Si2CN4 (Aea2, orthorhombic) by hybrid DFT (HSE06) -> computed electronic band gap 5.8 eV
Zr3SiSe (Cmcm, orthorhombic), biaxial ε∥ = +1.6%, (001) plane by HISS -> computed electronic band gap 0.0 eV
NaHF (C2/m) by rev-vdW-DF2 -> computed electronic band gap 6.1 eV
ordered Cd0.25Hg0.75O (Pm, monoclinic), biaxial ε∥ = +2%, (010) plane by optB86b-vdW -> computed electronic band gap 0.3 eV
Lu2OSeF2 (R-3m, rhombohedral), biaxial ε∥ = -1%, (11-20) plane by HSE12+SOC -> computed electronic band gap 4.0 eV
Pt2AuCu (P4mm, tetragonal) by hybrid DFT (HSE06) -> computed electronic band gap 0.0 eV
In7As2Sb5 (R3m, rhombohedral), -0.75% uniaxial deformation along [11-20] by hybrid DFT (HSE06) -> computed electronic band gap 0.0 eV
TiCoSi (P4/nmm, tetragonal) by hybrid DFT (HSE06) -> computed electronic band gap 0.0 eV
K2Au2Se3S (Amm2) by hybrid DFT (HSE06) -> computed electronic band gap 1.8 eV
Ta2MoN3 (R32, rhombohedral), -1% uniaxial deformation along [0001] by hybrid DFT (HSE06) -> computed electronic band gap 0.0 eV
Ca4NSbTe (Cmcm, orthorhombic) by SOGGA11 -> computed electronic band gap 0.9 eV
Hf2CrIn (P4/mmm, tetragonal) by HSE03+SOC -> computed electronic band gap 0.0 eV
ZrMoAl6 (P4/mmm, tetragonal) by r2SCAN+rVV10 -> computed electronic band gap 0.0 eV
Zr2TaSiC4 (P3m1, trigonal), biaxial ε∥ = +3%, (11-20) plane by SCAN -> computed electronic band gap 0.0 eV
RhCd2 (P4/mmm, tetragonal) by hybrid DFT (HSE06) -> computed electronic band gap 0.0 eV
RbAuSeS (Pmc21, orthorhombic) by DFT (LDA) -> computed electronic band gap 0.9 eV